DFT results

Formula & Space group & Method & Result \\
\hline
tetragonal LaPt$_3$As & P4/nmm, no. 129 & r²SCAN & ħω_p (intraband, unscreened) 3.72 eV; minimum unscreened ħω_p over polarizations 3.48 eV; lowest plasmon energy 12.79 eV; solar absorptivity of the opaque material 44 %; daylight transmission at 10 nm thickness 26 %; hyperbolic window width 0.00 eV \\
hexagonal hydrogen & P6$_3$/mmc, no. 194 & r²SCAN+rVV10 & ΔE$_f$ 0.0 eV per atom \\
ScNbFeRu & P4mm & r²SCAN & Nb–Fe nearest-neighbor distance 2.62 angstrom; Nb–Ru nearest-neighbor distance 2.71 angstrom; Sc–Ru nearest-neighbor distance 2.78 angstrom \\
trigonal LaSc(PO$_4$)$_2$ & P-3m1, no. 164 & r²SCAN & shear modulus G 53.1 GPa; Young's modulus E 139 GPa; Poisson ratio (ν) 0.31; density ρ 3.87 g/cm³; bulk modulus 119 GPa; universal anisotropy 1.4 \\
NH4FeCl4 & I41/a & r²SCAN+U+rVV10 & m$_e$* in the ab plane 42 m0; c-axis electron effective mass 32 m0 \\
C4H6FeO6 & P212121 & r²SCAN+U+rVV10 & average Bader volume per Fe atom 9.9 Å3; average Bader volume per H atom 3.9 Å3; average Bader volume per C atom 6.2 Å3; average Bader volume per O atom 15.4 Å3 \\
cubic ZnIn$_5$Se$_8$ & F-43m, no. 216 & r²SCAN+rVV10 & ħω_p (intraband, unscreened) 2.87 eV; lowest plasmon energy 1.09 eV; energy width of the transparent range above the plasmon 1.07 eV; solar absorptivity of the opaque material 70 %; daylight transmission at 10 nm thickness 75 %; average imaginary part of the interband relative permittivity (800–2500 nm) 0.75 \\
orthorhombic RbCuPdF$_5$ & Pnma, no. 62 & r²SCAN+U & hull distance 12 meV per atom; density ρ 4.82 g/cm³ \\